Hf-La-Ba-Al-O glass (cation ratio Hf:La:Ba:Al = 64:18:11:7) / r2SCAN+rVV10 (remark: a learned potential made the glass) / density: 7.770 g/cm³ / E: 107 GPa / average cation coordination: 6.34 / average nearest-neighbor bond length: 2.260 Å / ΔE_form: -3.68 eV/atom